Computed values

When lanthanum replacing hafnium (La(Hf)) in rhombohedral HfNb3O6 (R-3, rhombohedral) (1 in 4) is calculated with r²SCAN, the computed largest energy gap near the Fermi level is 1.075 eV and the computed energy separation between the highest filled and lowest empty states is 0.179 eV.
When the (010) surface of Ti13Ni2 (P-1) (12.8 Å film) is calculated with r²SCAN, the γ_surf is 2.2 J/m^2.
We ran HSE06+D3 on sulfur replacing chlorine (S(Cl)) (site 2 of 3) in trigonal Cl3H2ILa2 (P3m1, trigonal) (1 in 12) and found that its a-axis length is 4.090 Å, its c lattice constant is 13.80 Å, its mean distance between the dopant and its 6 nearest neighbours is 2.917 Å and its relative change in volume per atom is 0.056 %.
When a (11-20) slab of hexagonal chromium nitride (CrN) (P63/mmc, hexagonal) (4.0 Å film) is calculated with r²SCAN, the density of states within about 0.2 eV of the Fermi energy is 0.713 states/eV per atom.
When orthorhombic AgAl2Co (Cmme, orthorhombic) is calculated with r²SCAN+rVV10, the volume is 14 Å³ per atom.
When a 2D form of orthorhombic GeTaTe4 (Cmc21, orthorhombic) (1 layer) is calculated with HSE06+D3(BJ) (remark: doubtful: it includes the strain energy of another functional's geometry), the enthalpy of formation is -0.1 eV per atom.
When a 2D form of monoclinic SSeSn (P2/m, monoclinic) (1 layer) is calculated with TASK, the conduction band minimum below the vacuum level is 4.8 eV.
When copper replacing silver (Cu(Ag)) in orthorhombic AgCs4I3 (Cmmm, orthorhombic) (1 in 4) is calculated with DD-RSH-CAM, the computed largest energy gap near the Fermi level is 3.619 eV and the computed energy separation between the highest filled and lowest empty states is 3.619 eV.
We ran r²SCAN+rVV10 on neutral copper at an interstitial site (Cu(i)) in orthorhombic CGe5Si2 (Cmm2, orthorhombic) (32-atom cell) and found that its density of states within about 0.4 eV of the Fermi energy is 0.160 states/eV per atom.
We ran HSE06 on the (100) surface of Cs2CuAuI6 (I4/mmm) (8.1 Å film) and found that its conduction band minimum below the vacuum level is 4.7 eV.
When triclinic ordered Mg1.5Zn0.5GaPN4 (P1, triclinic) is calculated with r²SCAN+D3(BJ)-ATM, the volume is 11 Å³ per atom.
We ran SevenNet-l3i5 (machine-learned potential) on Cs2AgCuBrCl5 (Fmm2) and found that its bulk modulus K is 14 GPa.
When rhombohedral CoFe2Ni2(10-11) surface (R-3m, rhombohedral) (8.6 Å film) is calculated with PBEsol, the net magnetic moment μ is 1.6 μB per atom.
When tetragonal CrGaPd14 (P4/mmm, tetragonal) is calculated with N12 (remark: doubtful: the run may have ended in a false, metastable or unconverged electronic or spin state), the density of states within about 0.4 eV of the Fermi energy is 1.386 states/eV per atom, the spin polarisation in the vicinity of the Fermi level is -0.89 % and the maximum spin magnetic moment on a single atom is 0.054 Bohr magnetons.
We ran PBEsol on a neutral Li interstitial in cubic CdO2 (Pa-3) (24-atom cell, Cd-rich) and found that its defect formation enthalpy ΔHf is -0.8 eV.
When rhombohedral Ag2Al4Ga(11-20) surface (R-3m, rhombohedral) (7.5 Å film) is calculated with r²SCAN+D3(BJ) (remark: doubtful), the density of states within about 0.2 eV of the Fermi energy is 0.298 states/eV per atom.
When orthorhombic N2TiV2W(010) surface (Imm2, orthorhombic) (4.2 Å film) is calculated with HSE06, the computed band gap is 0.0 eV.
When gallium replacing indium (Ga(In)) in tetragonal Ag3InMg4 (P4/mmm, tetragonal) (1 in 4) is calculated with OFR2 (remark: doubtful: it includes the strain energy of another functional's geometry), the substitutional energy is 0.0 eV.
We ran PBEsol on phosphorus replacing sulfur (P(S)) (6-fold site) in monoclinic BiS4ScTl2 (P2/m, monoclinic) (1 in 16) and found that its computed largest energy gap near the Fermi level is 0.310 eV and its computed energy separation between the highest filled and lowest empty states is 0.000 eV.
When YCuSnS3 (Ama2) is calculated with PBEsol, the lowest photon energy hν with α ≥ 10 μm⁻¹ is 2.248 eV, the optical reflectance for 589 nm light is 38.11 %, the optical constant n at 589 nm is 4.208, the extinction coefficient κ (λ = 589 nm) is 0.271, the optical constant n at 193 nm is 1.558 and the extinction coefficient κ (λ = 193 nm) is 2.076.
When a neutral selenium monovacancy (V(Se)) (next to 2 Sn and 1 Ti) in monoclinic PtSe8Sn2Ti (P2/m, monoclinic) (24-atom cell, from the pure elements) is calculated with r²SCAN+rVV10, the defect formation enthalpy ΔHf is 1.2 eV.
When a neutral aluminum-on-titanium antisite defect (Al(Ti)) in tetragonal Al3N4Ti (I4/mmm, tetragonal) (40-atom cell) is calculated with HSE06, the density of states within about 0.4 eV of the Fermi energy is 0.164 states/eV per atom.
We ran r²SCAN+SOC on lanthanum replacing calcium (La(Ca)) (12-fold site) in trigonal B2Ca3GePd9 (P-3, trigonal) (1 in 9) (remark: doubtful: it includes the strain energy of another functional's geometry) and found that its substitutional energy is -0.3 eV.
We ran HSE06 on Te substituting for Cu in chalcopyrite CuGaS2 (I-42d) (1 in 8) and found that its computed energy separation between the highest filled and lowest empty states is 0.978 eV, its M_tot per cell is 1 Bohr magnetons and its maximum spin magnetic moment on a single atom is 0.236 Bohr magnetons.
We ran vdW-DF-cx on hexagonal Al3As2P (P63mc, hexagonal) and found that its conduction-band effective mass is 0.38 mₑ.
When rhombohedral AuNiPd2(11-20) surface (R-3m, rhombohedral) (8.3 Å film) is calculated with HSE06 (remark: doubtful: the cells may be in different spin or electronic states, so their differences needn't come from the stated change), the density of states within about 0.2 eV of the Fermi energy is 0.264 states/eV per atom, the spin polarisation in the vicinity of the Fermi level is -24.99 % and the maximum spin magnetic moment on a single atom is 1.450 Bohr magnetons.
We ran r²SCAN+D3(BJ)-ATM on orthorhombic ordered Ta0.5Nb0.5W3 (Cmmm, orthorhombic) and found that its density of states within about 0.4 eV of the Fermi energy is 0.393 states/eV per atom.
When In substituting for Ga in AgGaTe2 (I-42d) (1 in 8) is calculated with HSE06, the computed largest energy gap near the Fermi level is 1.158 eV and the computed energy separation between the highest filled and lowest empty states is 1.158 eV. In the lab, undoped AgGaTe2 (chalcopyrite, I-42d) shows a band gap of 1.35 eV.
When cubic C4HgN4Rb2 (Fd-3m, cubic) is calculated with HSE06, the computed largest energy gap near the Fermi level is 7.372 eV and the computed energy separation between the highest filled and lowest empty states is 7.372 eV.
We ran HSE06 on Fe substituting for Ag in Ti2Ag (I4/mmm) (1 in 9) and found that its density of states within about 0.4 eV of the Fermi energy is 0.420 states/eV per atom, its spin polarisation in the vicinity of the Fermi level is -4.49 %, its M_tot per cell is 2.222 Bohr magnetons and its maximum spin magnetic moment on a single atom is 3.069 Bohr magnetons.
When geikielite (magnesium titanate) (R-3, rhombohedral) is calculated with sX-LDA, the computed largest energy gap near the Fermi level is 5.306 eV and the computed energy separation between the highest filled and lowest empty states is 5.306 eV. In the lab, it shows a band gap of 3.7 eV (geikielite).
We ran rVV10 on orthorhombic CuNiPd4Sn2 (Pmmm, orthorhombic) and found that its density of states within about 0.4 eV of the Fermi energy is 0.408 states/eV per atom.